Simulation summary

Formula & Symmetry & Case & Method & Remark & Result \\
\hline
gas-phase reaction BEt3 + H2O → BEt2(OH) + C2H6 & - & - & ωB97M-V//PBE0-D3(BJ) & not checked against measurements; the barrier from the reactants' complex may be much higher & activation enthalpy at 298 K (one step, from separated reactants) 86.9 kJ/mol; Gibbs energy of activation at 298 K and 1 bar (one step, from separated reactants) 134 kJ/mol; Gibbs energy of activation at 500 K and 1 bar (one step, from separated reactants) 165 kJ/mol; Gibbs energy of activation at 700 K and 1 bar (one step, from separated reactants) 196 kJ/mol \\
amorphous phase of In-Ga-Zn-O with 5:1:6 cation stoichiometry & - & Zn atom (neighbours O at 1.94, 1.97, 1.97 and 2.10 Å; nearest metal In at 3.05 Å; 2.45 Å from the defect) at interstitial H (charge +1; as a hydroxyl; nearest metals Zn at 2.3 Å, Zn at 2.5 Å, In at 2.5 Å, In at 2.7 Å and In at 2.9 Å) & r2SCAN meta-GGA & such values missed their lab check; a learned potential made the glass & quadrupole coupling C_Q of ⁶⁷Zn 23.5 MHz; field-gradient asymmetry η 0.64 \\
amorphous InGaZnO4 & - & O atom (neighbours Zn at 1.95 Å (which has 4 O), Zn at 1.98 Å (3 O), In at 2.08 Å (5 O), Zn at 2.23 Å (5 O); 2.74 Å from the defect) at an O vacancy holding one H (charge -1; as H on metal; the missing O was bonded to 2 In, 1 Ga and 1 Zn; nearest metals In at 1.6 Å, In at 2.0 Å, Zn at 2.2 Å, Ga at 3.3 Å and Ga at 3.4 Å) & HSE06 on r²SCAN geometries & such values missed their lab check; a learned potential made the glass; metals trap two of the electrons, and in HSE06 such forms are almost never as stable as charge +1 & quadrupole coupling C_Q of ¹⁷O 2.34 MHz; field-gradient asymmetry η 0.78 \\
gallium zinc oxide (amorphous, 1 Ga per 2 Zn) & - & O atom (neighbours Zn at 1.94 Å (which has 4 O), Zn at 1.99 Å (4 O), Zn at 2.00 Å (4 O), Zn at 2.00 Å (4 O)), defect-free, melt-quenched sample 2 & HSE06 ΔSCF on r²SCAN geometries & not checked against measurements; a learned potential made the glass & core-level O 1s binding-energy shift (relative to its element's mean in the defect-free film) -0.02 eV \\
clean copper (111) surface & - & ordered monolayer of the sulfonic acid C10H5F17O3S (R-SO3H → RSO3* + ½ H2, R = 1H,1H,2H,2H-perfluorodecyl), coverage 3.64 molecules nm⁻², 2 per surface cell & rev-vdW-DF2 & this kind of calculation missed its lab check; such tilts were far too large & mean tilt of the tails from the surface normal 29 degrees \\
amorphous SiC:H with a hydrogen content of 42 at.% (simulation cell Si$_{40}$C$_{44}$H$_{60}$) & - & reaction Si-H + H2 → Si-H + H2 of one molecule with one Si-H bond, for a single site chosen for its low-energy product, bond length 1.5 Å, the Si under attack bound to 1 H and 3 C and the departing H to 1 Si & r²SCAN on r²SCAN+rVV10 geometries & the same calculation in r2SCAN+rVV10 missed its lab check on reaction energies; the glass is a bond-switching model; an exchange, so it measures only a rearrangement of the glass & reaction energy (from the free gas and the empty glass, with the by-product removed to the gas, negative if favourable) 0.00 eV \\
Ni3Si & Pm-3m & coherent twin boundary on (111) & LDA on r²SCAN geometries & not checked against measurements & fault energy 247 mJ/m² \\
ferroelectric lithium niobate & - & substitutional Ge impurity at the Nb site & r²SCAN with HSE06 band edges & such peaks were too low in GaN; this method missed its lab check on levels & emission peak if radiative (electron capture at charge 0) 2.62 eV \\
surface reaction CH$_{2}$CHC_ads → CHCHC_ads + H_ads on single-crystal Ru(10-11) & - & - & RPBE//rev-vdW-DF2 & not checked against measurements & reaction energy (each species adsorbed separately) -0.31 eV \\
isolated neutral Ge–Se atom pair & - & lowest-lying electronic state obtained & scalar-relativistic r²SCAN & - & highest occupied orbital energy (0.6 Å apart) -2.69 eV; highest occupied orbital energy (0.7 Å apart) -2.54 eV; highest occupied orbital energy (0.8 Å apart) -2.81 eV; highest occupied orbital energy (0.9 Å apart) -3.25 eV; highest occupied orbital energy (1 Å apart) -3.72 eV; highest occupied orbital energy (1.1 Å apart) -4.19 eV \\
reaction TaNF* + H* → TaN* + HF* on N-terminated ε-TaN(10-11) & - & - & r²SCAN+rVV10//rev-vdW-DF2 & the same calculation in rev-vdW-DF2 missed its lab check; a reactant or product has no intact minimum & activation barrier from the separately adsorbed reactants 4.00 eV \\
LaRhSi & P2$_{1}$3 & relaxed using the r2SCAN functional & LAK + Boltzmann transport with a constant mean free path & the same calculation in r2SCAN missed its lab check & apparent carrier density from the size of the mean Hall coefficient at 295 K 0.573 ×10²² cm⁻³; Hall mobility at 295 K per nm of mean free path 2.87 cm²/(V s) \\